hydroxylated monoclinic HfO2(-111), with 2.3 terminal OH and 2.3 bridging OH per nm², band of the Si-O stretch of O bonded to three Hf and Si (one mode per cell) at the reacting site after the step O-H* + SiCl4 → O-SiCl3* + HCl, 1.3 nm² cell
functional: rev-vdW-DF2
remark: such values missed their lab check in r2SCAN+rVV10; the product may have lower forms
ν̃_harm: 550 cm^-1

Si(100)-(2×1), with one NH2 and one H on each dimer, and every NH2 on the same side of the row, band of the Si-H stretch of SiH bonded to three Si (one mode per cell) at the reacting site before the step N-H* + Hf(NEtMe)4 → N-Hf(NEtMe)3* + HNEtMe, 1.2 nm² cell
functional: rev-vdW-DF2
ν̃_harm: 2047 cm^-1

(101) surface of α-cristobalite SiO2 with 4.9 Q³ silanols/nm², band of the Si-O stretch of OH bonded to Si (mixed with the motion of the slab's own bonds; bend of OH bonded to Si; the higher in wavenumber of 2 such; 2 modes per cell) at the reacting site after the step O-H* + SiMe2(NMe2)2 → O-SiMe2(NMe2)* + HNMe2, in-plane cell area of 1.6 nm²
functional: rev-vdW-DF2
remark: such values missed their lab check in r2SCAN+rVV10; the product may have lower forms
mean harmonic wavenumber weighted by IR intensity: 948 cm^-1

4H-SiC, O–Al complex (O_i–Al_Si), 4H polytype, charge 0, Cs symmetry, local vibrational mode: the highest of 2, mainly a stretch of C-O
functional: HSE06 at r2SCAN's lattice
ν_harm: 1288 cm^-1

hydroxylated h-La2O3(0001) (10.0 OH nm⁻²), loss peak (mostly the O-H stretch of weakly hydrogen-bonded OH bonded to three La) in the infrared difference spectrum (after less before, reacting groups only, field normal to the surface, 20 cm-1 line width) of the step O-H* + HfCl4 → O-HfCl3* + HCl, in-plane cell area of 1.2 nm²
functional: r2SCAN+rVV10
remark: such values missed their lab check in r2SCAN+rVV10; one of several forms of this termination; the product may have lower forms
ν̃_harm: 3719 cm^-1

wurtzite GaN, N–Al complex (N_i–Al_Ga), charge +2, C1 symmetry, local vibrational mode: the 8th highest of 8, in a phonon gap
functional: r2SCAN
remark: its lab check passed, but had no case like this
ν_harm: 381 cm^-1

α-Al2O3(0001) (hydroxylated, bridging OH: 15.3 nm⁻²), band of the bend of CH bonded to two C and Ru (mixed with the C-C stretch of CH bonded to two C and Ru; wag of CH2 bonded to two C; the highest in wavenumber of 7 such; 2 modes per cell) at the reacting site after the step Ru(chd)(CO)3 → Ru(chd)(CO)2* + CO (chd = 1,3-cyclohexadiene), in-plane cell area of 1.4 nm²
functional: r2SCAN+rVV10
remark: such values missed their lab check in r2SCAN+rVV10; the product may have lower forms
mean harmonic wavenumber weighted by IR intensity: 1427 cm^-1

3C-GaP, H–O complex (H_i–O_P), charge +2, Cs symmetry, local vibrational mode: the 3rd highest of 4, a bend or wag of H across its bond to O
functional: RPBE at r2SCAN's lattice
harmonic vibrational frequency (64-site supercell, single k-point): 617 cm^-1